First-principles data

| crystal | symmetry | functional | remark | energy of mixing from Ta3Nb3Pt2 and Ti3Nb3Pt2 in the R32 structure [meV/atom] |
|---|---|---|---|---|
| Nb3 Pt2 Ta2 Ti1 | C2, no. 5 | vdW-DF-C09 | doubtful: it includes the strain energy of another functional's geometry | -10.17 |